DFT results

Task: estimate the r2SCAN+rVV10 result for antimony-tellurium-selenium-sulfur glass (14 at.% Sb, 13 at.% Te, 64 at.% Se and 9 at.% S) (remark: a learned potential made the glass).
Answer: harmonic vibrational heat capacity per unit mass at 500 K 0.282 J/(g K) and harmonic vibrational heat capacity per unit mass at 600 K 0.283 J/(g K)

Task: estimate the r2SCAN+rVV10 result for B-Si-O glass (cation ratio B:Si = 56:44) (remark: a learned potential made the glass).
Answer: harmonic vibrational heat capacity per unit mass at 100 K 0.305 J/(g K), harmonic vibrational heat capacity per unit mass at 150 K 0.455 J/(g K), harmonic vibrational heat capacity per unit mass at 200 K 0.587 J/(g K), harmonic vibrational heat capacity per unit mass at 250 K 0.703 J/(g K), harmonic vibrational heat capacity per unit mass at 300 K 0.805 J/(g K) and harmonic vibrational heat capacity per unit mass at 400 K 0.968 J/(g K)

Q: What does r2SCAN+rVV10 give for germanium-tellurium-selenium-sulfur glass (20 at.% Ge, 50 at.% Te, 25 at.% Se and 5 at.% S) (remark: a learned potential made the glass)?
A: The harmonic vibrational heat capacity per unit mass at 100 K is 0.187 J/(g K), the harmonic vibrational heat capacity per unit mass at 150 K is 0.214 J/(g K), the harmonic vibrational heat capacity per unit mass at 200 K is 0.228 J/(g K), the harmonic vibrational heat capacity per unit mass at 250 K is 0.235 J/(g K), the harmonic vibrational heat capacity per unit mass at 300 K is 0.240 J/(g K) and the harmonic vibrational heat capacity per unit mass at 400 K is 0.244 J/(g K).

Q: What does r2SCAN+rVV10 give for Zr-Pb-O glass (cation ratio Zr:Pb = 70:30) (remark: a learned potential made the glass)?
A: The harmonic vibrational heat capacity per unit mass at 500 K is 0.401 J/(g K) and the harmonic vibrational heat capacity per unit mass at 600 K is 0.412 J/(g K).

Q: What does r2SCAN+rVV10 give for amorphous Sn56Si23In21 oxide (remark: a learned potential made the glass)?
A: The harmonic vibrational heat capacity per unit mass at 100 K is 0.169 J/(g K), the harmonic vibrational heat capacity per unit mass at 150 K is 0.252 J/(g K), the harmonic vibrational heat capacity per unit mass at 200 K is 0.318 J/(g K), the harmonic vibrational heat capacity per unit mass at 250 K is 0.369 J/(g K), the harmonic vibrational heat capacity per unit mass at 300 K is 0.408 J/(g K) and the harmonic vibrational heat capacity per unit mass at 400 K is 0.461 J/(g K).

Q: What does r2SCAN+rVV10 give for Si$_{33.3}$Al$_{8.3}$O$_{16.9}$N$_{41.4}$ glass (remark: a learned potential made the glass)?
A: The harmonic vibrational heat capacity per unit mass at 500 K is 0.967 J/(g K) and the harmonic vibrational heat capacity per unit mass at 600 K is 1.04 J/(g K).

Task: estimate the r2SCAN+rVV10 result for amorphous Si84B16 oxynitride with 83% N (remark: a learned potential made the glass).
Answer: harmonic vibrational heat capacity per unit mass at 100 K 0.169 J/(g K), harmonic vibrational heat capacity per unit mass at 150 K 0.321 J/(g K), harmonic vibrational heat capacity per unit mass at 200 K 0.466 J/(g K), harmonic vibrational heat capacity per unit mass at 250 K 0.595 J/(g K), harmonic vibrational heat capacity per unit mass at 300 K 0.705 J/(g K) and harmonic vibrational heat capacity per unit mass at 400 K 0.875 J/(g K)

Task: estimate the r2SCAN+rVV10 result for B$_{0.6}$N$_{0.4}$:H glass (35 at.% H, 2.630 g/cc) (remark: a learned potential made the glass; the glass is under strong stress).
Answer: harmonic vibrational heat capacity per unit mass at 100 K 0.119 J/(g K), harmonic vibrational heat capacity per unit mass at 150 K 0.286 J/(g K), harmonic vibrational heat capacity per unit mass at 200 K 0.487 J/(g K), harmonic vibrational heat capacity per unit mass at 250 K 0.701 J/(g K), harmonic vibrational heat capacity per unit mass at 300 K 0.916 J/(g K) and harmonic vibrational heat capacity per unit mass at 400 K 1.30 J/(g K)

Task: estimate the r2SCAN+rVV10 result for amorphous Si58Ca33Zr9 oxide (remark: a learned potential made the glass).
Answer: harmonic vibrational heat capacity per unit mass at 500 K 0.856 J/(g K) and harmonic vibrational heat capacity per unit mass at 600 K 0.901 J/(g K)

Q: What does r2SCAN+rVV10 give for Si$_{21.5}$B$_{16.3}$O$_{51.6}$N$_{10.6}$ glass (remark: a learned potential made the glass)?
A: The harmonic vibrational heat capacity per unit mass at 100 K is 0.264 J/(g K), the harmonic vibrational heat capacity per unit mass at 150 K is 0.416 J/(g K), the harmonic vibrational heat capacity per unit mass at 200 K is 0.551 J/(g K), the harmonic vibrational heat capacity per unit mass at 250 K is 0.670 J/(g K), the harmonic vibrational heat capacity per unit mass at 300 K is 0.774 J/(g K) and the harmonic vibrational heat capacity per unit mass at 400 K is 0.938 J/(g K).

Q: What does r2SCAN+rVV10 give for Hf-Ta-O glass (cation ratio Hf:Ta = 70:30) (remark: a learned potential made the glass)?
A: The harmonic vibrational heat capacity per unit mass at 100 K is 0.119 J/(g K), the harmonic vibrational heat capacity per unit mass at 150 K is 0.175 J/(g K), the harmonic vibrational heat capacity per unit mass at 200 K is 0.219 J/(g K), the harmonic vibrational heat capacity per unit mass at 250 K is 0.252 J/(g K), the harmonic vibrational heat capacity per unit mass at 300 K is 0.276 J/(g K) and the harmonic vibrational heat capacity per unit mass at 400 K is 0.308 J/(g K).

Task: estimate the r2SCAN+rVV10 result for germanium-tellurium-selenium glass (49 at.% Ge, 11 at.% Te and 40 at.% Se) (remark: a learned potential made the glass).
Answer: harmonic vibrational heat capacity per unit mass at 500 K 0.302 J/(g K) and harmonic vibrational heat capacity per unit mass at 600 K 0.304 J/(g K)

Task: estimate the r2SCAN+rVV10 result for arsenic-selenium glass (48 at.% As and 52 at.% Se) (remark: a learned potential made the glass).
Answer: harmonic vibrational heat capacity per unit mass at 500 K 0.318 J/(g K) and harmonic vibrational heat capacity per unit mass at 600 K 0.320 J/(g K)

Task: estimate the r2SCAN+rVV10 result for germanium-antimony-tellurium-selenium glass (32 at.% Ge, 29 at.% Sb, 29 at.% Te and 10 at.% Se) (remark: a learned potential made the glass).
Answer: harmonic vibrational heat capacity per unit mass at 100 K 0.187 J/(g K), harmonic vibrational heat capacity per unit mass at 150 K 0.213 J/(g K), harmonic vibrational heat capacity per unit mass at 200 K 0.224 J/(g K), harmonic vibrational heat capacity per unit mass at 250 K 0.230 J/(g K), harmonic vibrational heat capacity per unit mass at 300 K 0.233 J/(g K) and harmonic vibrational heat capacity per unit mass at 400 K 0.237 J/(g K)

Task: estimate the r2SCAN+rVV10 result for ZTO glass (Zn:Sn = 67:33) (remark: a learned potential made the glass).
Answer: harmonic vibrational heat capacity per unit mass at 500 K 0.506 J/(g K) and harmonic vibrational heat capacity per unit mass at 600 K 0.521 J/(g K)

Q: What does r2SCAN+rVV10 give for Si$_{23.5}$Mg$_{20.8}$O$_{31.8}$N$_{24}$ glass (remark: a learned potential made the glass)?
A: The harmonic vibrational heat capacity per unit mass at 500 K is 1.02 J/(g K) and the harmonic vibrational heat capacity per unit mass at 600 K is 1.07 J/(g K).

Q: What does r2SCAN+rVV10 give for Hf-doped Al$_{2}$O$_{3}$ glass (22 cation % Hf) (remark: a learned potential made the glass)?
A: The harmonic vibrational heat capacity per unit mass at 500 K is 0.639 J/(g K) and the harmonic vibrational heat capacity per unit mass at 600 K is 0.670 J/(g K).

Q: What does r2SCAN+rVV10 give for Zr$_{24.7}$Al$_{6.6}$Hf$_{5.4}$La$_{1.9}$O$_{38}$N$_{23.3}$ glass (remark: a learned potential made the glass)?
A: The harmonic vibrational heat capacity per unit mass at 100 K is 0.157 J/(g K), the harmonic vibrational heat capacity per unit mass at 150 K is 0.244 J/(g K), the harmonic vibrational heat capacity per unit mass at 200 K is 0.313 J/(g K), the harmonic vibrational heat capacity per unit mass at 250 K is 0.366 J/(g K), the harmonic vibrational heat capacity per unit mass at 300 K is 0.404 J/(g K) and the harmonic vibrational heat capacity per unit mass at 400 K is 0.453 J/(g K).

Task: estimate the r2SCAN+rVV10 result for Al-Zn-In-O glass (cation ratio Al:Zn:In = 39:35:26) (remark: a learned potential made the glass).
Answer: harmonic vibrational heat capacity per unit mass at 100 K 0.206 J/(g K), harmonic vibrational heat capacity per unit mass at 150 K 0.310 J/(g K), harmonic vibrational heat capacity per unit mass at 200 K 0.393 J/(g K), harmonic vibrational heat capacity per unit mass at 250 K 0.457 J/(g K), harmonic vibrational heat capacity per unit mass at 300 K 0.505 J/(g K) and harmonic vibrational heat capacity per unit mass at 400 K 0.568 J/(g K)

Q: What does r2SCAN+rVV10 give for Si$_{22.7}$Ca$_{8.7}$Al$_{8.3}$O$_{47.6}$N$_{12.7}$ glass (remark: a learned potential made the glass)?
A: The harmonic vibrational heat capacity per unit mass at 500 K is 0.941 J/(g K) and the harmonic vibrational heat capacity per unit mass at 600 K is 0.996 J/(g K).

Task: estimate the r2SCAN+rVV10 result for arsenic-tellurium-selenium glass (37 at.% As, 29 at.% Te and 34 at.% Se) (remark: a learned potential made the glass).
Answer: harmonic vibrational heat capacity per unit mass at 500 K 0.268 J/(g K) and harmonic vibrational heat capacity per unit mass at 600 K 0.270 J/(g K)

Q: What does DFT-r2SCAN give for tungsten-iridium-iron glass (58 at.% W, 37 at.% Ir and 5 at.% Fe) (remark: a learned potential made the glass; some cells are partly ordered)?
A: The harmonic vibrational heat capacity per unit mass at 100 K is 0.100 J/(g K), the harmonic vibrational heat capacity per unit mass at 150 K is 0.118 J/(g K), the harmonic vibrational heat capacity per unit mass at 200 K is 0.126 J/(g K), the harmonic vibrational heat capacity per unit mass at 250 K is 0.130 J/(g K), the harmonic vibrational heat capacity per unit mass at 300 K is 0.133 J/(g K) and the harmonic vibrational heat capacity per unit mass at 400 K is 0.135 J/(g K).

Q: What does r2SCAN+rVV10 give for Si-Al-Ba-O glass (cation ratio Si:Al:Ba = 49:26:25) (remark: a learned potential made the glass)?
A: The harmonic vibrational heat capacity per unit mass at 500 K is 0.665 J/(g K) and the harmonic vibrational heat capacity per unit mass at 600 K is 0.701 J/(g K).

Q: What does r2SCAN+rVV10 give for amorphous Ge72La5Te23 oxide (remark: a learned potential made the glass)?
A: The harmonic vibrational heat capacity per unit mass at 500 K is 0.537 J/(g K) and the harmonic vibrational heat capacity per unit mass at 600 K is 0.559 J/(g K).

Task: estimate the r2SCAN+rVV10 result for germanium-antimony-selenium glass (9 at.% Ge, 17 at.% Sb and 74 at.% Se) (remark: a learned potential made the glass).
Answer: harmonic vibrational heat capacity per unit mass at 100 K 0.212 J/(g K), harmonic vibrational heat capacity per unit mass at 150 K 0.247 J/(g K), harmonic vibrational heat capacity per unit mass at 200 K 0.264 J/(g K), harmonic vibrational heat capacity per unit mass at 250 K 0.273 J/(g K), harmonic vibrational heat capacity per unit mass at 300 K 0.278 J/(g K) and harmonic vibrational heat capacity per unit mass at 400 K 0.284 J/(g K)

Task: estimate the r2SCAN+rVV10 result for germanium-silicon-sulfur glass (32 at.% Ge, 33 at.% Si and 35 at.% S) (remark: a learned potential made the glass).
Answer: harmonic vibrational heat capacity per unit mass at 100 K 0.267 J/(g K), harmonic vibrational heat capacity per unit mass at 150 K 0.362 J/(g K), harmonic vibrational heat capacity per unit mass at 200 K 0.424 J/(g K), harmonic vibrational heat capacity per unit mass at 250 K 0.465 J/(g K), harmonic vibrational heat capacity per unit mass at 300 K 0.491 J/(g K) and harmonic vibrational heat capacity per unit mass at 400 K 0.522 J/(g K)

Q: What does r2SCAN+rVV10 give for amorphous Hf55Mg40La5 oxide (remark: a learned potential made the glass)?
A: The harmonic vibrational heat capacity per unit mass at 500 K is 0.410 J/(g K) and the harmonic vibrational heat capacity per unit mass at 600 K is 0.424 J/(g K).

Q: What does r2SCAN+rVV10 give for germanium-selenium-sulfur glass (47 at.% Ge, 21 at.% Se and 32 at.% S) (remark: a learned potential made the glass)?
A: The harmonic vibrational heat capacity per unit mass at 500 K is 0.397 J/(g K) and the harmonic vibrational heat capacity per unit mass at 600 K is 0.401 J/(g K).

Task: estimate the r2SCAN+rVV10 result for Hf-Al-La-O glass (cation ratio Hf:Al:La = 37:33:30) (remark: a learned potential made the glass).
Answer: harmonic vibrational heat capacity per unit mass at 500 K 0.414 J/(g K) and harmonic vibrational heat capacity per unit mass at 600 K 0.428 J/(g K)

Task: estimate the r2SCAN+rVV10 result for (Zr$_{0.73}$Si$_{0.27}$)O$_{2}$ glass (remark: a learned potential made the glass).
Answer: harmonic vibrational heat capacity per unit mass at 500 K 0.609 J/(g K) and harmonic vibrational heat capacity per unit mass at 600 K 0.635 J/(g K)

Task: estimate the r2SCAN+rVV10 result for ITO glass (In:Sn = 59:41) (remark: a learned potential made the glass).
Answer: harmonic vibrational heat capacity per unit mass at 100 K 0.160 J/(g K), harmonic vibrational heat capacity per unit mass at 150 K 0.235 J/(g K), harmonic vibrational heat capacity per unit mass at 200 K 0.292 J/(g K), harmonic vibrational heat capacity per unit mass at 250 K 0.334 J/(g K), harmonic vibrational heat capacity per unit mass at 300 K 0.365 J/(g K) and harmonic vibrational heat capacity per unit mass at 400 K 0.403 J/(g K)

Task: estimate the r2SCAN+rVV10 result for Zr-La-O glass (cation ratio Zr:La = 54:46) (remark: a learned potential made the glass).
Answer: harmonic vibrational heat capacity per unit mass at 100 K 0.176 J/(g K), harmonic vibrational heat capacity per unit mass at 150 K 0.260 J/(g K), harmonic vibrational heat capacity per unit mass at 200 K 0.320 J/(g K), harmonic vibrational heat capacity per unit mass at 250 K 0.363 J/(g K), harmonic vibrational heat capacity per unit mass at 300 K 0.392 J/(g K) and harmonic vibrational heat capacity per unit mass at 400 K 0.428 J/(g K)